formula  symmetry  system  functional  remark  ΔE_sub [eV]
ordered TiPtSi0.5Ge0.5  P-4m2  Ir_Pt, substituted fraction x = 1/8  LDA  doubtful: it includes the strain energy of another functional's geometry  0.69
ordered Ta0.5Nb0.5N  P-6m2  O_N, substituted fraction x = 1/24  r²SCAN  -  -0.82